Compound; Case; Method; Remark; Result
bare WC(0001), ending in W; reaction HfCp(NMe2)3 → Hf(NMe2)3* + C5H5* (HfCp(NMe2)3 = (cyclopentadienyl)tris(dimethylamido)hafnium), 0.88 nm² cell; r2SCAN+rVV10; crowded by its periodic images; "Hf-C interatomic distance at the TS geometry (min. of 5 bonds broken in the reaction) 2.95 Å; longest hafnium–carbon distance in the transition state among the 5 such bonds broken in the reaction 5.08 Å; TS imaginary frequency (lower bound) 42 cm⁻¹"
bare Cu(111) slab; reaction Hf(MeCp)2Me2 → Hf(MeCp)2Me* + Me* (Hf(MeCp)2Me2 = dimethylbis(methylcyclopentadienyl)hafnium), lateral cell area: 1.48 nm²; r2SCAN+rVV10; -; "d_TS(Hf–C) of the bond cleaved in the reaction 2.84 Å; TS imaginary frequency (lower bound) 33 cm⁻¹"
bare Mo(110) slab; reaction Hf(MeCp)2Me2 → Hf(MeCp)Me2* + MeCp* (Hf(MeCp)2Me2 = dimethylbis(methylcyclopentadienyl)hafnium), lateral cell area: 1.12 nm²; r2SCAN+rVV10; "crowded by its periodic images; the saddle covers only part of the step; the saddle may be that of another motion"; "Hf-C interatomic distance at the TS geometry (min. of 5 bonds broken in the reaction) 2.65 Å; longest hafnium–carbon distance in the transition state among the 5 such bonds broken in the reaction 4.67 Å; TS imaginary frequency (lower bound) 59 cm⁻¹"